Simulation summary

| Formula | Space group | Functional | Remark | net spin moment [Bohr magnetons per atom] |
|---|---|---|---|---|
| N5 Sb2 Sc6 | #194 | r²SCAN+rVV10 | - | 0.0 |
| Pd2Sn | Pnma | r2SCAN | - | 0.0 |
| O4 Y3 | #166 | r2SCAN | - | 0.0 |
| Sm2RuSi | Amm2 | r2SCAN | 4f moments left out | 0.0 |